Computed values

- TaNiTe2 homobilayer: r²SCAN+rVV10 (remark: this method failed a lab check: work of separation) work of adhesion (W_ad) 0.386 J/m^2
- Co2AlSi2(01-11) [P-3m1]/BaO2(001) [I4/mmm]: r²SCAN+rVV10 (remark: this method failed a lab check: work of separation) ideal work of separation (W_sep) 2.38 J/m^2
- RbH(110) [Fm-3m]/Bi2Te2S(0001) [R-3m]: r²SCAN+rVV10 ideal work of separation (W_sep) 0.211 J/m^2, shortest film–substrate distance 3.42 Å, interfacial dipole energy -1.07 eV
- MgBe2N2(0001) [P-3m1] grown on HfO2(001) [P42/nmc]: r²SCAN+rVV10 with HSE06 band edges barrier height for holes going from MgBe2N2 to HfO2 3.05 eV, barrier height for electrons going from HfO2 to MgBe2N2 2.17 eV
- ordered ZnTe0.125Se0.875 in F-43m: r2SCAN meta-GGA formation energy from the elements -0.80 eV atom⁻¹
- Os3Ga on top of HfSiO4: r²SCAN with HSE06 band edges (remark: a learned potential made the glass; doubtful) hole injection barrier 4.60 eV
- PtS2(0001) [P-3m1]/GeSe(100) [Pnma]: r²SCAN+rVV10 ideal work of separation (W_sep) 0.359 J/m^2, shortest film–substrate distance 3.20 Å, interfacial dipole energy 0.306 eV
- Pm-3m ZrRu(100) on Pnma TiSi(210): r²SCAN+rVV10 ideal work of separation (W_sep) 3.95 J/m^2, shortest film–substrate distance 2.27 Å, contact potential difference Φ(ZrRu) − Φ(TiSi) -0.383 eV